{"compound": "freestanding (100)-oriented HfO2 thin film 6 cation layers thick, cut from the ferroelectric orthorhombic Pca2_1 phase", "system": "P ∥ c, 1 NH3(ads) per face, 25 Å² cell", "method": "r2SCAN on r2SCAN+rVV10 geometries", "remark": "not checked against measurements; the bare film is only metastable", "energy change from the bare film (per NH3 taken up, negative if favorable) [eV]": -1.200}
{"compound": "freestanding (001)-oriented Hf0.5Zr0.5O2 thin film 8 cation layers thick, cut from the ferroelectric orthorhombic Pca2_1 phase", "system": "c as the polar axis, Hf layers alternating with Zr layers, 26 Å² surface cell with 1 H⁺ bound to the negative side and 1 OH⁻ to the positive side", "method": "r2SCAN+rVV10", "remark": "not checked against measurements; rough, as the bare film leaves this phase", "energy change from the bare film (per pair of charges put on the faces, taking up H2O, negative if favorable) [eV]": -1.041}
{"compound": "slab model of the tetragonal ZrO2 (001) surface (P42/nmc, free-standing, 6 cation layers)", "system": "reference cell for hkl: 3.6 × 3.6 × 5.2 Å, O → NH substitutions per face: 2 per 26 Å²", "method": "LDA on r2SCAN+rVV10 geometries", "remark": "not checked against measurements; the bare film is only metastable", "energy change from the bare film (per O replaced by NH, taking up NH3 and giving off H2O, negative if favorable) [eV]": 0.999}